r2SCAN + SOC run on RbKZnSn (P21/m) finished: spin-orbit-induced spin splitting in the valence band = 0.00 meV, linear-in-k valence-band spin-splitting parameter = 0.00 eV Å, conduction-band spin splitting Δ_c = 0.00 meV, spin-splitting parameter α of the conduction band = 0.00 eV Å
DFT-r2SCAN run on La6Cu2Sn7 (C2/m) finished: formation energy from the elements = -0.8 eV atom⁻¹
DFT-r2SCAN run on CaTiPt2Al (I-4m2) finished: Drude plasma frequency = 3.35 eV, Fermi velocity v_F (rms) = 3.17 ×10⁵ m/s, ρ_0λ product = 14.8 ×10⁻¹⁶ Ω m², min. plasma freq. = 2.67 eV, max. plasma freq. = 3.64 eV, resistivity–mean free path product along the best axis = 12.4 ×10⁻¹⁶ Ω m²
DFT-r2SCAN run on Zr4C2O (C2/m) finished: mean imaginary part of the interband dielectric function from 800 to 2500 nm = 22
r2SCAN+rVV10 run on Ga2TaNb2S6 (R32) finished: Ga 4s electron count per atom (filled states) = 1.7, occupied Ga 4s band center relative to the Fermi level = -3.98 eV, Ga 4p electron count per atom (filled states) = 1.2, Ta 5d electron count per atom (filled states) = 3.9, Nb 4d electron count per atom (filled states) = 4.2, occupied Nb 4d band center relative to the Fermi level = -2.99 eV
r2SCAN shifted to the HSE06 gap run on TmAlCO (P63mc) finished: refractive index n (λ → ∞) = 2.48, optical permittivity ε_opt = 6.16, refractive index at 589 nm = 2.63, zero-frequency electronic birefringence Δn(0) = 0.203, birefringence (λ = 589 nm) = 0.272, energy at which direct absorption first reaches 1 per micrometre = 3.33 eV
r2SCAN+U run on FeIn2SnO6 (P1) finished: Pugh's ductility index (B/G) = 2.82, longitudinal acoustic velocity = 6.07 km s⁻¹, transverse sound velocity = 2.98 km s⁻¹, average acoustic velocity = 3.34 km s⁻¹, Debye temp. = 432 K, minimum lattice thermal conductivity = 1.3 W m-1 K-1
DFT-r2SCAN run on SrPd3Sb (Imma) finished: bare intraband plasma frequency ħω_p = 3.44 eV, smallest principal value of unscreened ħω_p = 2.98 eV, localised surface plasmon Q factor (−ε_1/ε_2) for 633 nm light = 0.08, percentage of solar radiation absorbed by an opaque slab = 47 %, visible light transmittance of a 10 nm film = 31 %, hyperbolic bandwidth = 0.00 eV
r2SCAN+U run on Ag3CrF7 (Cmmm) finished: silver 4d density of states at the Fermi energy per eV per silver atom = 0.98, chromium 3d density of states at the Fermi energy per eV per chromium atom = 0.16, fluorine 2p density of states at the Fermi energy per eV per fluorine atom = 0.18
r2SCAN+rVV10 run on KLaAu2Bi2 (P-3m1) finished: Au–Bi nearest-neighbor distance = 2.81 angstrom, La–Au nearest-neighbor distance = 3.27 angstrom, K–Bi nearest-neighbor distance = 3.64 angstrom
r2SCAN+rVV10 run on Hg3PaCl6 (C2/m) finished: average Hg Bader charge = 0.27 e, average Pa Bader charge = 2.66 e, average Cl Bader charge = -0.58 e
DFT-r2SCAN run on Co14RhIr (P4/mmm) finished: Co–Co nearest-neighbor distance = 2.48 angstrom, Co–Ir nearest-neighbor distance = 2.53 angstrom, Co–Rh nearest-neighbor distance = 2.53 angstrom